Computed values

## Tl3ZnCl5 (space group I4/mcm)
r2SCAN+rVV10 results
electron mass (in the ab plane): 0.58 m_e
electron mass (along c): 1.6 m_e

## AlNSCl3 (space group P21/c)
r2SCAN+rVV10 results
electron mass (at 10° from the normal to the bc plane): 9.3 m_e
electron mass (at 10° from c): 16 m_e
electron mass (along b): 43 m_e